When *MoO2Br2 + *SiI3 → *MoO2Br + *SiBrI3 on Si-terminated tetragonal-phase MoSi2(112) is calculated with harmonic transition-state theory on r²SCAN+rVV10//rev-vdW-DF2 (remark: the same calculation in rev-vdW-DF2 missed its lab check on barriers; further bonds break past the saddle), the log10 of the forward rate constant in s⁻¹ at 200 °C, per site at unit coverages is 6.3, the log10 of the forward rate constant in s⁻¹ at 300 °C, per site at unit coverages is 7.4 and the log10 of the forward rate constant in s⁻¹ at 400 °C, per site at unit coverages is 8.1. We ran harmonic transition-state theory on optB88-vdW//rev-vdW-DF2 on decomposition of adsorbed Rh(CH2CHCH2)(CO)2 to adsorbed Rh(CO)2 and adsorbed CH2CHCH2 on the Rh(211) surface (remark: the same calculation in rev-vdW-DF2 missed its lab check on barriers; an earlier saddle may be higher) and found that its log10 of the rate constant of the forward reaction in s⁻¹ at 200 °C is 13.0, its log10 of the rate constant of the forward reaction in s⁻¹ at 300 °C is 13.1, its log10 of the rate constant of the forward reaction in s⁻¹ at 400 °C is 13.1, its log10 of the site-normalized backward rate constant in s⁻¹ at unit coverages, 300 °C is 9.2 and its reactive sticking coefficient at 300 °C (log10) is 0.0. When the surface reaction CH2NH2* → CHNH2* + H* on the Si-terminated PtSi(011) surface (axes b < a < c) is calculated with harmonic transition-state theory on rev-vdW-DF2 (remark: this method missed its lab check on barriers), the log10 of the rate constant of the forward reaction in s⁻¹ at 200 °C is 3.8, the log10 of the rate constant of the forward reaction in s⁻¹ at 300 °C is 5.5, the log10 of the rate constant of the forward reaction in s⁻¹ at 400 °C is 6.8 and the log10 of the site-normalized backward rate constant in s⁻¹ at unit coverages, 300 °C is 4.8. When transfer of CH2CHCH2 from adsorbed Mo(CH2CHCH2) to the Mo(111) surface, leaving a Mo adatom is calculated with harmonic transition-state theory on r²SCAN+rVV10//rev-vdW-DF2 (remark: the same calculation in rev-vdW-DF2 missed its lab check on barriers), the log10 of the rate constant of the forward reaction in s⁻¹ at 200 °C is 5.9, the log10 of the rate constant of the forward reaction in s⁻¹ at 300 °C is 7.2, the log10 of the rate constant of the forward reaction in s⁻¹ at 400 °C is 8.0 and the log10 of the site-normalized backward rate constant in s⁻¹ at unit coverages, 300 °C is 9.7.